crystal & space group & theory & result \\
\hline
Rb2NaRhF6 & Fm-3m & HSE06 under pressure (with r²SCAN+rVV10's cells and pressures) & HSE06 bandgap deformation potential dE_g/dlnV -1.43 eV; volume deformation potential a_V of the smallest direct HSE06 gap -1.43 eV \\
K2TeO3 & P-3 & hybrid DFT (HSE06) & calculated band gap E_g 4.74 eV \\
V2CH & P3m1 & DFT (r2SCAN) & cell volume per atom 8.7 Å³/atom \\
CsPbSb & Imm2 & DFT-PBEsol & calculated band gap E_g 0.28 eV \\